interstitial O in amorphous In-Ga-Zn oxide (In:Ga:Zn = 10:1:1), at a site where it rests at charge 0 as a peroxide ion, with O bonded to In at 2.18 Å, In at 2.26 Å, and O bonded to In at 2.16 Å, In at 2.22 Å / HISS (remark: a learned potential made the glass; not checked against measurements, and a related check on crystals missed; one site in one model) / (0/2-) CTL below the CBM 0.87 eV / (0/2-) CTL above the VBM 2.11 eV
wurtzite Al0.75Sc0.25N with La on 2.08% of the cation sites, stress-free, one quasi-random Al35Sc12LaN48 cell / DFT (LDA) / static k value perpendicular to the c-axis at fixed strain 9.89 / static k value along c at fixed strain 13.21
gaseous W(iPr)F5 / PBE0-D3(BJ) / dipole moment 3.04 D / energy of the highest occupied molecular orbital -8.58 eV / calculated HOMO–LUMO gap 4.87 eV / ZPVE 277.6 kJ mol⁻¹ / standard molar entropy at 298 K 449 J/(mol K) / harmonic ν̃ of the most intense IR band 684 1/cm
aqueous conversion of [MoO3Cl2(H2O)]²⁻ (distorted octahedral, singlet) to [MoO3Cl2]²⁻ (trigonal bipyramidal, singlet), water gained or lost referenced to the liquid / ωB97M-V/SMD//B3LYP-D4 with no outer waters (remark: not checked against measurements) / ΔG° at 25 °C -6.5 kJ mol⁻¹
α-quartz SiO2 (space group P3221), interstitial Ir, net spin 1 μB at charge 0 and 0 μB at charge -1 / HISS (remark: such barriers missed their lab check, and real ones can be far lower) / electron capture barrier Eb (classical, CCD, initial charge state q = 0) 0.90 eV / Marcus electron-capture barrier, q = 0 0.37 eV
thermal ALD of CuAl2 on Al-terminated θ-CuAl2(001) from Cu(dmap)2, then Al(CH3CH(CH2)CH3)3, doses: 10 Pa for 2 s then 100 Pa for 10 s, with 5 s purges, dmap: 1-dimethylamino-2-propoxide / a mean-field microkinetic model on optB88-vdW//rev-vdW-DF2 (worse than guessing on published processes) (remark: this model missed its lab check; the precursor already loosens a ligand as it lands; the model has no sink for the precursor's carbon, so any that stays limits growth; saturation is unsure, as dense layers rebuild the surface; no growth of CuAl2, with solid AlN favoured; that may be false, as this functional puts deposition too far uphill; the co-reactant alone keeps depositing its own metal; not yet steady) / net growth per cycle of aluminum at a deposition temperature of 200 °C 0.0083 atoms/nm² / net growth per cycle of copper at a deposition temperature of 200 °C 0.00 atoms/nm²
transition state of the gas-phase reaction MoOF4 + Si(OH)2(OSiH3)2 → MoO(OSi(OH)(OSiH3)2)F3 + HF, singlet path; second reactant: a molecular model of a geminal silanol; surface modeled: silica / ωB97X-V / imaginary frequency magnitude 719 1/cm / sum of Hirshfeld charges on the atoms of the first reactant -0.04 e
free-standing (210) slab of antipolar orthorhombic (Pbca) HfO₂ with 3 cation layers, orientation given in the axes of a 10.0 × 5.2 × 5.0 Å cell, both faces clean / r²SCAN+rVV10 (remark: not checked against measurements; it may have no barrier to the lower form; only metastable) / layer-averaged cation Bader charge (cation layer 1, numbered from the side with the higher vacuum level) 2.58 e / layer-averaged cation Bader charge (cation layer 2, numbered from the side with the higher vacuum level) 2.64 e / layer-averaged cation Bader charge (cation layer 3, numbered from the side with the higher vacuum level) 2.57 e
a free-standing (010) film of 6 cation layers cut from monoclinic (P21/c) ZrO2, with 2 NH3 taken up on each face per 27 Å² cell / r²SCAN+rVV10 (remark: not checked against measurements) / effective coordination number (ECN) in cation layer 1 from the surface, top and bottom averaged 6.5 / effective coordination number (ECN) in cation layer 2 from the surface, top and bottom averaged 6.7 / effective coordination number (ECN) in cation layer 3 from the surface, top and bottom averaged 6.7
the gas-phase reaction InCl3(NH2Me) → InCl3 + MeNH2 / a collision-limit estimate on PBE0-D3(BJ) (remark: not checked against measurements) / log₁₀ of the upper-bound high-pressure-limit rate coefficient in s⁻¹ at 200 °C 3.1 / log₁₀ of the upper-bound high-pressure-limit rate coefficient in s⁻¹ at 300 °C 5.7 / log₁₀ of the upper-bound high-pressure-limit rate coefficient in s⁻¹ at 400 °C 7.5
Ti-doped β-Ga₂O₃ (C2/m, 2.5% of Ga sites substituted, 9.5×10²⁰ cm⁻³), neutral dopants periodically arranged on sites with 6-fold oxygen coordination, undoped lattice constants from r2SCAN, SOC omitted / TASK on r²SCAN geometries (remark: not checked against measurements) / CBM weight on Ti 1.8 % / energy of the minority-spin conduction band edge relative to the majority-spin edge 0.006 eV
Zn and Hf co-doped wurtzite AlN (16.7% and 16.7% of cation sites, respectively), zero stress, single Al₃₂Zn₈Hf₈N₄₈ SQS, lowest-energy unconstrained switching path found, 48 f.u. reversed / DFT (LDA) (remark: not checked against measurements) / ferroelectric switching barrier 74.2 meV per formula unit
gaseous MoO2(SiHCl2)Cl / ωB97X-D3(BJ) (remark: a species has a lower, rearranged form) / dipole moment 0.71 D
NH_ads + O_ads -> OH_ads + N_ads on t-WSi₂(112) (Si-terminated) / optB88-vdW//rev-vdW-DF2 (remark: the same calculation in rev-vdW-DF2 missed its lab check; the surface itself rearranges) / E_act vs. separately adsorbed reactants 0.74 eV
rutile TiO2 (space group P42/mnm), Bi on Ti's site / G0W0 from r²SCAN + r²SCAN relaxation energies (remark: spin-orbit coupling matters here, and is left out; the host's gap is unsure; not converged with the cell's size; not checked against measurements) / (1+/1-) CTL above the VBM 1.65 eV
organosilicate glass (SiCOH) with CH3/Si = 2/3 (Si₂₇C₁₈O₄₅H₅₄ model), reaction Si-O + NH3 → Si-NH2 + H-O of one molecule with one Si-O bond, single site chosen for a low-energy transition state: bond length 1.64 Å, Si under attack with 3 O and 1 C neighbors, departing O with 2 Si neighbors and a bond angle of 130° / transition-state theory on r²SCAN+rVV10 (remark: not checked against measurements; the glass is a bond-switching model; no tunnelling or back reaction) / log₁₀(k0/s⁻¹) at 25 °C, with the zero-point term absorbed into the prefactor k0 11.8 / log10 of the rate constant in s⁻¹ from the pre-reaction complex at 400 °C 2.4 / reaction rate per bond at 400 °C in equilibrium with a gas reservoir at 1 bar (log10 of the value in s⁻¹) -2.9 / log₁₀(k0/s⁻¹) at 400 °C, with the zero-point term absorbed into the prefactor k0 11.6 / log10 of the rate constant in s⁻¹ from the pre-reaction complex at 900 °C 6.3 / reaction rate per bond at 900 °C in equilibrium with a gas reservoir at 1 bar (log10 of the value in s⁻¹) 0.6
vacant O site at the 180° domain wall lying in the (110) plane of the polar o-phase (Pca2₁) of Hf₀.₅Zr₀.₅O₂, with the tetragonal pattern reversed and the polar layers in register, cations ordered in planes that alternate along c, charge +2, defect at (0.25, 0.25, 0.25) of the non-polar parent's cell, 4-fold O site, one defect per 74 Å² of wall, wall moving with oxygen crossing the cation plane / r²SCAN+rVV10 (remark: not checked against measurements; depends on the cell's width) / pristine-wall migration barrier for the same area of wall 0.245 eV
wurtzite GaN (space group P6₃mc, No. 186), Si_N, charge 0, spin 1/2, about C1 symmetry, nucleus: Ga with 3 N at 1.93 to 1.96 Å and 1 Si at 2.23 Å, 2.23 Å from the atom with the most spin / PBEsol on HSE06 geometries / ⁶⁹Ga quadrupole coupling constant 12.3 MHz / spin density integrated over the atom's Voronoi cell 0.037 electrons
Pca2₁ HfO₂ with 6.25% Al on cation sites, compensated by vacancies on 1.56% of O sites, (001) layer, 0% biaxial strain, one quasi-random Hf₃₀Al₂O₆₃ structure, lowest polarization-inversion path found with no constraint on the path, 32 formula units / HSE06 on r²SCAN+rVV10 geometries / calculated energy gap (at the transition state) 5.24 eV
amorphous InGaZnO₄ quenched at 3 K/ps, Zn atom (bonded to 4 O; 2.86 Å from the defect) at interstitial H (charge +1; as a hydroxyl; nearest metals Ga at 2.3 Å, Ga at 2.7 Å, In at 2.8 Å, Zn at 2.9 Å and In at 3.0 Å) / DFT-r2SCAN (remark: not checked against measurements; a learned potential made the glass; includes a lasting rearrangement of the glass; without the cell's charged background, about 0.2 eV higher per unit of positive charge; with the core hole its sign may differ) / initial-state Zn 1s core-level binding energy shift relative to the Zn average in the defect-free film 0.18 eV / initial-state Zn 1s core-level shift (CLS) from the same atom's binding energy in the pristine structure -0.04 eV
WOS⁻ formation by electron attachment to gas-phase WOS₂ with loss of a neutral sulfur atom / PBE0-D3(BJ)//ωB97X-D3(BJ) (remark: not checked against measurements) / 0 K thermochemical threshold energy 2.36 eV
β-Si₃N₄ (space group P6₃/m, No. 176), B_Si–C_Si center, charge 0, spin 1/2, about C1 symmetry, nucleus: Si with 4 N at 1.72 to 1.73 Å, 1.72 Å from the atom with the most spin, the lower in isotropic coupling's size of 2 such / DD-PBE0 on HSE06 geometries (remark: the isotropic part lacks core polarization) / ²⁹Si isotropic hyperfine coupling constant 30.4 MHz / anisotropic part b of the silicon-29 hyperfine interaction (where A∥ = a + 2b) 0.69 MHz
isolated neutral Se–Sn atom pair, putative electronic ground state / scalar-relativistic r²SCAN / energy of the next electron configuration found above the lowest at 0.8 Å separation 0.50 eV / energy of the next electron configuration found above the lowest at 0.9 Å separation 0.93 eV
the reaction Mo(N(CH3)2)4(g) + 8 SiHCl3(g) → MoSi2(s) + 6 SiCl4(g) + 4 CH3NCH2(g) + 6 H2(g) / RPBE//rev-vdW-DF2 (remark: this method missed its lab check, putting depositions too far uphill) / electronic reaction energy ΔEr 1.57 eV / Gibbs reaction energy at 200 °C, all gases at 1 bar each -3.13 eV / Gibbs reaction energy at 300 °C, all gases at 1 bar each -3.94 eV / Gibbs reaction energy at 400 °C, all gases at 1 bar each -4.75 eV